DFT results

We ran r2SCAN on monoclinic intermetallic Fe2Pd6Au (C2/m, #12) and found that its elastic constant (C11) is 252 GPa, its elastic constant (C12) is 162 GPa, its elastic constant (C13) is 123 GPa, its elastic constant (C22) is 214 GPa, its elastic constant (C23) is 162 GPa and its elastic constant (C33) is 249 GPa.